Simulation summary

Task: estimate the vdW-DF-C09 result for bismuth replacing silicon (Bi_Si) (site 3 of 4) in SnSi4C5 [No. 160] (substituted fraction x = 1/16) (remark: doubtful: it includes the strain energy of another functional's geometry).
Answer: ΔE_sub 5.56 eV